| compound | system | method | remark | adsorption energy (negative values indicate binding) [eV] |
|---|---|---|---|---|
| RuH$_2$(PF$_3$)$_4$ on Ru(0001) with 5.7 preadsorbed NH per nm² | 1.59 nm² surface supercell | r²SCAN+rVV10//rev-vdW-DF2 | the same calculation in rev-vdW-DF2 missed its lab check on clean surfaces; an adsorbed state may be short-lived; only a state on top of the layer, and a chemisorbed one may have been missed; it may split as it lands | -0.89 |
| AlH3(N(CH3)3) adsorbed on Rh(111) precovered with 2.5 Me-amd per nm² | 1.57 nm² cell, Me-amd: N,N'-dimethylacetamidinate | RPBE//rev-vdW-DF2 | the same calculation in rev-vdW-DF2 missed its lab check on clean surfaces; it may split as it lands | -0.99 |